Simulation summary

Within r2SCAN+rVV10, a C atom (bonded to 3 H and N; one of 6 alike) of intact adsorbed SiH(NMe2)3 on surface-hydroxylated m-HfO2(-111) (2.3 OH_t and 2.3 OH_br per nm²) (0.76 nm⁻² coverage) is found to have a shortest C-H bond distance of 1.09 Å, a length of the longest carbon–hydrogen bond of 1.10 Å, a C–N bond length of 1.49 Å and a height relative to the topmost heavy atom of the surface before adsorption of 1.4 Å. A C atom (bonded to 3 H and N; one of 4 alike) of intact adsorbed SiMe2(NMe2)2 on dried amorphous SiO2 surface with strained, exposed Si and a free OH density of 1.4 nm⁻² (0.69 nm⁻² coverage) was studied in r2SCAN+rVV10 (remark: one small patch, and a learned potential made the glass; the surface is metastable, as it has a lower form), where its shortest C-H bond distance equals 1.08 Å, its length of the longest carbon–hydrogen bond equals 1.09 Å, its C–N bond length equals 1.51 Å and its height relative to the topmost heavy atom of the surface before adsorption equals 0.5 Å. Within r2SCAN+rVV10, a C atom (in C4H10Ga; bonded to 3 H and C; one of 2 alike) of reacted GaEt3 (split into C4H10Ga (on Ru) and C2H5 (on Ru)) on Ru(0001) slab with an ordered (2×2) overlayer of O adatoms in threefold hcp positions (¼ monolayer) (0.99 nm⁻² coverage) (remark: other products may be lower) is found to have a shortest C-H bond distance of 1.09 Å, a length of the longest carbon–hydrogen bond of 1.12 Å, a d(C–C) of 1.52 Å and a height relative to the topmost heavy atom of the surface before adsorption of 1.7 Å. A C atom (in C2H5; bonded to 3 H and C) of reacted AlEt3 (split into C4H10Al (on O) and C2H5 (on Ga)) on clean amorphous InGaZnO4 surface (0.86 nm⁻² coverage) was studied in r2SCAN+rVV10 (remark: one small patch, and a learned potential made the glass; other products may be lower), where its shortest C-H bond distance equals 1.09 Å, its length of the longest carbon–hydrogen bond equals 1.10 Å, its d(C–C) equals 1.53 Å and its height relative to the topmost heavy atom of the surface before adsorption equals 1.2 Å. A C atom (in C2H6N; bonded to 3 H and N; one of 2 alike) of the adsorbed product of the step SiMe3(NMe2) → SiMe3* + NMe2* on clean (110) face of TiO2 in the rutile structure (0.87 nm⁻² coverage) was studied in r2SCAN+rVV10 (remark: the product may have lower forms), where its shortest C-H bond distance equals 1.09 Å, its length of the longest carbon–hydrogen bond equals 1.10 Å, its C–N bond length equals 1.45 Å and its height relative to the topmost heavy atom of the surface before adsorption equals 1.7 Å. A C atom (in C9H24HfN3; bonded to 2 H, N and C; one of 3 alike) of the adsorbed product of the step Hf(NEtMe)4 → Hf(NEtMe)3* + NEtMe* on bare Ge(100), with buckled dimers (p(2×2)) (coverage 0.78 per nm²) was studied in r2SCAN+rVV10 (remark: the product may have lower forms), where its shortest C-H bond distance equals 1.09 Å, its length of the longest carbon–hydrogen bond equals 1.10 Å, its C–N bond length equals 1.49 Å, its d(C–C) equals 1.52 Å and its height relative to the topmost heavy atom of the surface before adsorption equals 2.2 Å. Within r2SCAN+rVV10, a C atom (bonded to 3 H and N; one of 8 alike) of intact adsorbed Zr(NMe2)4 on bare (100) face of TiN (0.86 nm⁻² coverage) is found to have a shortest C-H bond distance of 1.09 Å, a length of the longest carbon–hydrogen bond of 1.10 Å, a C–N bond length of 1.46 Å and a height relative to the topmost heavy atom of the surface before adsorption of 3.0 Å. Within r2SCAN+rVV10, a C atom (in C6H15O3Si; bonded to 2 H, O and C; one of 3 alike) of the adsorbed product of the step Si-H* + Si(OEt)4 → Si-Si(OEt)3* + EtOH on 2×1-reconstructed Si(100) slab with both atoms of every dimer singly H-terminated (0.85 nm⁻² coverage) (remark: the product may have lower forms) is found to have a shortest C-H bond distance of 1.09 Å, a length of the longest carbon–hydrogen bond of 1.10 Å, a C–O bond length of 1.44 Å, a d(C–C) of 1.51 Å and a height relative to the topmost heavy atom of the surface before adsorption of 3.0 Å. Within r2SCAN+rVV10, a C atom (in C6H18N3Sn; bonded to 3 H and N; one of 6 alike) of reacted Sn(NMe2)4 (split into C6H18N3Sn (on Ir) and C2H6N (on Ir)) on bare (111)-oriented iridium surface (0.98 nm⁻² coverage) (remark: other products may be lower) is found to have a shortest C-H bond distance of 1.09 Å, a length of the longest carbon–hydrogen bond of 1.10 Å, a C–N bond length of 1.47 Å and a height relative to the topmost heavy atom of the surface before adsorption of 2.9 Å. Within r2SCAN+rVV10, a C atom (in C8H25MoN4; bonded to 3 H and N; one of 8 alike) of reacted Mo(NMe2)4 (turned into C8H25MoN4 (with H from the slab, on O)) on amorphous Al2O3 bearing 7.2 OH groups per square nanometer (0.90 nm⁻² coverage) (remark: one small patch, and a learned potential made the glass; the surface is metastable, as it has a lower form; other products may be lower) is found to have a shortest C-H bond distance of 1.09 Å, a length of the longest carbon–hydrogen bond of 1.10 Å, a C–N bond length of 1.46 Å and a height relative to the topmost heavy atom of the surface before adsorption of 3.6 Å. Within r2SCAN+rVV10, a C atom (in C3H5O2; bonded to 2 H and 2 C) of reacted EtCOOH (split into C3H5O2 (on Zr) and H (on O)) on hydroxylated monoclinic ZrO2 (-111) facet with 4.5 μ-OH groups per nm² (0.75 nm⁻² coverage) (remark: other products may be lower) is found to have a shortest C-H bond distance of 1.09 Å, a length of the longest carbon–hydrogen bond of 1.10 Å, a minimum bond distance r_min(C–C) of 1.51 Å, a longest C–C bond of 1.52 Å and a height relative to the topmost heavy atom of the surface before adsorption of 2.1 Å. A C atom (bonded to 3 H and C; 2.5 Å above the adsorbate-free surface's top heavy atom; one of 2 alike) of intact adsorbed AlEt3 on Mo(110) slab with a p(2×1) array of O adatoms in threefold-coordinated hollows (½ monolayer) (0.89 nm⁻² coverage) was studied in r2SCAN+rVV10 (remark: at best metastable, as a reacted form is lower), where its shortest C-H bond distance equals 1.09 Å, its length of the longest carbon–hydrogen bond equals 1.10 Å and its d(C–C) equals 1.53 Å.